We ran r²SCAN on cleavage on the (210) plane of NaCl (Fm-3m) (remark: this method missed its lab check; leaves out plastic flow and lattice trapping) and found that its Griffith K_Ic for the least tough crack-front direction is 0.172 MPa m^0.5 and its mode I critical stress intensity factor from the Griffith criterion, maximized over crack-front directions is 0.178 MPa m^0.5. When (100) cleavage of gallium oxide (C2/m, no. 12) (beta gallium oxide structure type, a axis longest, b axis shortest, beta = 104 deg) is calculated with r²SCAN (remark: this method missed its lab check; leaves out plastic flow and lattice trapping), the Griffith K_Ic for the least tough crack-front direction is 0.53 MPa m^0.5 and the mode I critical stress intensity factor from the Griffith criterion, maximized over crack-front directions is 0.56 MPa m^0.5. We ran r²SCAN on (110) cleavage of titanium trialuminide (I4/mmm, no. 139) (Al3Ti-type structure) (remark: this method missed its lab check; may depend on the slab's thickness; r2SCAN probably overstates the clean faces' magnetism; leaves out plastic flow and lattice trapping) and found that its Griffith K_Ic for the least tough crack-front direction is 0.87 MPa m^0.5 and its mode I critical stress intensity factor from the Griffith criterion, maximized over crack-front directions is 0.95 MPa m^0.5. We ran r²SCAN on (100) cleavage of lead telluride (Fm-3m, no. 225) (remark: this method missed its lab check; leaves out plastic flow and lattice trapping) and found that its Griffith K_Ic for the least tough crack-front direction is 0.18 MPa m^0.5 and its mode I critical stress intensity factor from the Griffith criterion, maximized over crack-front directions is 0.182 MPa m^0.5. We ran r²SCAN on cleavage on the (110) plane of RhAl (Pm-3m) (remark: this method missed its lab check; leaves out plastic flow and lattice trapping) and found that its mode I Griffith fracture toughness is 1.14 MPa m^0.5. We ran GGA-PBEsol on (111) cleavage of cobalt (Fm-3m, no. 225) (remark: this method missed its lab check; leaves out plastic flow and lattice trapping) and found that its Griffith K_Ic for the least tough crack-front direction is 1.31 MPa m^0.5 and its mode I critical stress intensity factor from the Griffith criterion, maximized over crack-front directions is 1.33 MPa m^0.5. When cleavage on the (11-20) plane of AlN (P63mc) (wurtzite structure) is calculated with r²SCAN (remark: this method missed its lab check; leaves out plastic flow and lattice trapping), the Griffith K_Ic for the least tough crack-front direction is 1.34 MPa m^0.5 and the mode I critical stress intensity factor from the Griffith criterion, maximized over crack-front directions is 1.36 MPa m^0.5. We ran r²SCAN on (110) cleavage of cadmium telluride (F-43m, no. 216) (remark: this method missed its lab check; leaves out plastic flow and lattice trapping) and found that its Griffith K_Ic for the least tough crack-front direction is 0.147 MPa m^0.5 and its mode I critical stress intensity factor from the Griffith criterion, maximized over crack-front directions is 0.161 MPa m^0.5. When (11-20) cleavage of ruthenium (P6₃/mmc, no. 194) is calculated with r²SCAN (remark: this method missed its lab check; r2SCAN probably overstates the clean faces' magnetism; leaves out plastic flow and lattice trapping), the Griffith K_Ic for the least tough crack-front direction is 1.96 MPa m^0.5 and the mode I critical stress intensity factor from the Griffith criterion, maximized over crack-front directions is 1.97 MPa m^0.5. We ran r²SCAN on (110) cleavage of magnesium oxide (Fm-3m, no. 225) (remark: this method missed its lab check; leaves out plastic flow and lattice trapping) and found that its Griffith K_Ic for the least tough crack-front direction is 1.10 MPa m^0.5 and its mode I critical stress intensity factor from the Griffith criterion, maximized over crack-front directions is 1.15 MPa m^0.5. We ran r²SCAN on (110) cleavage of silicon (Fd-3m, no. 227) (remark: this method missed its lab check; leaves out plastic flow and lattice trapping) and found that its Griffith K_Ic for the least tough crack-front direction is 0.76 MPa m^0.5 and its mode I critical stress intensity factor from the Griffith criterion, maximized over crack-front directions is 0.80 MPa m^0.5. When (101) cleavage of diplatinum silicide (I4/mmm, no. 139) is calculated with r²SCAN (remark: this method missed its lab check; leaves out plastic flow and lattice trapping), the Griffith K_Ic for the least tough crack-front direction is 0.74 MPa m^0.5 and the mode I critical stress intensity factor from the Griffith criterion, maximized over crack-front directions is 0.81 MPa m^0.5. We ran r²SCAN on (100) cleavage of lead sulfide (Fm-3m, no. 225) (remark: this method missed its lab check; may depend on the slab's thickness; leaves out plastic flow and lattice trapping) and found that its Griffith K_Ic for the least tough crack-front direction is 0.206 MPa m^0.5 and its mode I critical stress intensity factor from the Griffith criterion, maximized over crack-front directions is 0.208 MPa m^0.5. When (100) cleavage of tungsten disilicide (I4/mmm, no. 139) (C11b-structured) is calculated with r²SCAN (remark: this method missed its lab check; leaves out plastic flow and lattice trapping), the Griffith K_Ic for the least tough crack-front direction is 1.57 MPa m^0.5 and the mode I critical stress intensity factor from the Griffith criterion, maximized over crack-front directions is 1.60 MPa m^0.5. We ran r²SCAN on (111) cleavage of aluminum (Fm-3m, no. 225) (remark: this method missed its lab check; leaves out plastic flow and lattice trapping) and found that its Griffith K_Ic for the least tough crack-front direction is 0.487 MPa m^0.5 and its mode I critical stress intensity factor from the Griffith criterion, maximized over crack-front directions is 0.488 MPa m^0.5.